| crystal | case | method | remark | ΔE of dissociation at 0 K [eV] |
|---|---|---|---|---|
| gas-phase dissociation CrO2H(OiPr)⁺ (rearranged) → CrO2(OiPr)⁺ (rearranged) + H | - | ωB97M-V//ωB97X-D3(BJ) | not checked against measurements; the double hybrid and the other functionals disagree | 3.13 |
| the gas-phase dissociation SiCl2(NCMe)⁺ → SiCl(NCMe)⁺ + Cl | NCMe: acetonitrile | ωB97M-V//ωB97X-D3(BJ) | not checked against measurements | 2.62 |
| the gas-phase dissociation Rh(O)H2⁻ → Rh(O)H + H⁻ | - | ωB97M-V//ωB97X-D3(BJ) | not checked against measurements | 3.78 |
| Si(GeH3)F3⁺ → SiF3⁺ + GeH3 (gas phase) | - | ωB97M-V//ωB97X-D3(BJ) | not checked against measurements | 2.00 |
| gas-phase dissociation ZrMeF⁺ → ZrF⁺ + CH3 | - | ωB97M-V//ωB97X-D3(BJ) | not checked against measurements | 3.08 |
| gas-phase dissociation SeEtCl⁺ → SeCl + C2H5⁺ | - | ωB97M-V//ωB97X-D3(BJ) | not checked against measurements | 1.93 |
| F⁻ formation from gas-phase MoF5(NH2)⁻ by neutral loss of MoF4(NH2) | - | ωB97M-V//ωB97X-D3(BJ) | not checked against measurements | 3.43 |
| breakup of the free diatomic anion TiF⁻ into Ti⁻ and a neutral fluorine atom | - | ωB97M-V//ωB97X-D3(BJ) | not checked against measurements | 6.65 |
| H⁺ elimination from SiH2ClBr⁺ in vacuum to yield SiHClBr | - | ωB97M-V//ωB97X-D3(BJ) | not checked against measurements | 6.66 |
| gas-phase dissociation SiCl(NMe2)2⁺ → SiCl(NMe2) + NMe2⁺ | - | ωB97M-V//ωB97X-D3(BJ) | not checked against measurements; a ground state's spin is unsure; the ion is taken intact, though it has a lower isomer | 4.94 |
| gas-phase dissociation V(O)Me⁺ → VMe + O⁺ | - | ωB97M-V//ωB97X-D3(BJ) | not checked against measurements | 12.23 |
| gas-phase Cl-loss channel [WSCl3]⁺ → [WSCl2]⁺ + Cl | - | ωB97M-V//ωB97X-D3(BJ) | not checked against measurements | 4.30 |
| gas-phase reaction Mo(PH3)⁺ → Mo + PH3⁺ | - | ωB97M-V//ωB97X-D3(BJ) | not checked against measurements | 4.48 |
| gas-phase dissociation PH2(vinyl)⁺ → PH2⁺ + C2H3 | - | ωB97M-V//ωB97X-D3(BJ) | not checked against measurements | 4.45 |
| the gas-phase dissociation GaHMeCl⁺ → GaHCl⁺ + CH3 | - | ωB97M-V//ωB97X-D3(BJ) | not checked against measurements | 0.91 |
| gas-phase dissociation AlBr3(NHMe2)⁺ → AlBr3⁺ + HNMe2 | - | ωB97M-V//ωB97X-D3(BJ) | not checked against measurements | 2.94 |
| gas-phase dissociation C2F5CH2OH⁻ (in loosely held pieces) → CF3CF2CH2⁻ (much stretched) + OH | parent molecule: 2,2,3,3,3-pentafluoro-1-propanol | ωB97M-V//ωB97X-D3(BJ) | not checked against measurements | 2.47 |
| gas-phase dissociation Ta(NtBu)H2⁺ → Ta(NtBu)H + H⁺ | - | ωB97M-V//ωB97X-D3(BJ) | not checked against measurements; a ground state's spin is unsure; spin-contaminated; lacks the spin-orbit correction | 9.85 |
| gas-phase dissociation BMe3(OH2)⁻ (in loosely held pieces) → BMe2(OH2)⁻ (as loosely held pieces) + CH3 | - | ωB97M-V//ωB97X-D3(BJ) | not checked against measurements; the ion is at best metastable; a dipole-bound anion wouldn't show in this basis | 3.17 |
| the gas-phase dissociation ZnEtCl⁻ → ZnCl + C2H5⁻ | - | ωB97M-V//ωB97X-D3(BJ) | not checked against measurements | 3.39 |
| AsO(OH)2⁻(g) → As(OH)2⁻(g) + O(g) | - | ωB97M-V//ωB97X-D3(BJ) | not checked against measurements | 6.10 |
| Cl⁺ elimination from AsClBr2⁺ in vacuum to yield AsBr2 | - | ωB97M-V//ωB97X-D3(BJ) | not checked against measurements | 6.14 |
| the gas-phase dissociation P(OH)3⁺ → P(OH)2 + OH⁺ | - | ωB97M-V//ωB97X-D3(BJ) | not checked against measurements | 8.60 |
| WClBr⁻(g) → WBr⁻(g) + Cl(g) | - | ωB97M-V//ωB97X-D3(BJ) | not checked against measurements; a ground state's spin is unsure; the ion may have a lower form | 4.69 |
| gas-phase dissociation Ir(Me-amd)2⁻ → Ir(Me-amd) + Me-amd⁻ | Me-amd: N,N'-dimethylacetamidinato | ωB97M-V//ωB97X-D3(BJ) | not checked against measurements; more diffuse functions might bind the anion more | 3.35 |
| dissociation of gaseous SiCl2(NH2)2⁻ into SiCl2(NH2)⁻ and NH2 | - | ωB97M-V//ωB97X-D3(BJ) | not checked against measurements; the ion is at best metastable | 2.26 |
| the gas-phase dissociation TiF4(PH3)⁻ (in loosely held pieces) → TiF3(PH3)⁻ + F | - | ωB97M-V//ωB97X-D3(BJ) | not checked against measurements | 6.39 |
| the gas-phase dissociation AlCl(OSiH3)⁺ → Al(OSiH3)⁺ + Cl | - | ωB97M-V//ωB97X-D3(BJ) | not checked against measurements | 4.46 |
| gas-phase dissociation GaMe3(SMe2)⁺ → GaMe3⁺ + Me2S | - | ωB97M-V//ωB97X-D3(BJ) | not checked against measurements | 1.34 |
| S⁻ formation from gas-phase CrS2⁻ by neutral loss of CrS | - | ωB97M-V//ωB97X-D3(BJ) | not checked against measurements; unsure, as CCSD(T) disagrees; the double hybrid and the other functionals disagree; spin-contaminated | 4.30 |
| gas-phase dissociation CNMe⁺ → CN + CH3⁺ | parent molecule: methyl isocyanide | ωB97M-V//ωB97X-D3(BJ) | not checked against measurements | 2.86 |
| gas-phase dissociation W(NtBu)(NMe2)⁺ → W(NMe2) + NtBu⁺ (rearranged) | - | ωB97M-V//ωB97X-D3(BJ) | not checked against measurements; a ground state's spin is unsure; spin-contaminated | 4.98 |